Computed values

formula, space group, case, method, mean density of states in a window of roughly ±0.2 eV centred on E_F [states/eV per atom]
HfPd₅In₄ intermetallic, "P4/mmm, no. 123", "(101) slab, 9.7 Å thick layer", vdW-DF3-opt1, 0.528
WRu₃ intermetallic, "I4/mmm, no. 139", "(100) slab, 7.6 Å thick layer", DFT-HSE06, 0.821